According to PBEsol, Ta substituting for Ag in AgInTe2 [I-42d, tetragonal] (dopant: Ta, 12.5%) (remark: doubtful: the moment doesn't fit the electron count, so bands are partly filled on this k-mesh) has a total spin magnetic moment of the cell of 0.810 μB and a maximum site-projected spin moment of 0.440 μB.
According to HSE12, EuAl2Ge2(11-20) [P-3m1, trigonal] (4.2 Å thick film) has a magnetization M of 1.4 Bohr magnetons per atom.
At the PBEsol level, Au substituting for Pt in NbPt2 [Immm, orthorhombic] (substitution level 1/18) shows a substitutional energy of 0.8 eV.
According to PBEsol, a neutral O vacancy (site 4 of 5) in La2BiO5 [C2] (32-atom cell) has a computed max. energy gap near E_F of 1.266 eV and a computed gap between the highest occupied and lowest unoccupied levels of 1.266 eV.
According to PBEsol, NaLiAg4Cl6 [Cmmm] has a density ρ of 4.665 g cm⁻³, a mean nearest-neighbour (NN) spacing of 2.669 Å, a length of lattice vector a of 5.430 Å, a unit-cell parameter b of 16.29 Å, a cell length c of 5.426 Å and an average bond length from Na to its 6 closest atoms of 2.741 Å.
At the HISS level, the (100) surface of NbW4Mo2 [Fmm2] (7.9 Å film) shows an electronic DOS in a window of about ±0.2 eV centered on the Fermi energy of 0.594 states/eV per atom.
According to r2SCAN+D3(BJ), VPtS4 [C2/m, monoclinic] has a length of lattice vector a of 12.35 Å, a unit-cell parameter b of 3.414 Å and a cell length c of 11.92 Å.
According to vdW-DF, Ag substituting for Zn in CaCu2Zn2 [I4/mmm, tetragonal] (substitution level 1/10) has an electronic DOS in a window of about ±0.4 eV centered on the Fermi energy of 0.436 states/eV per atom.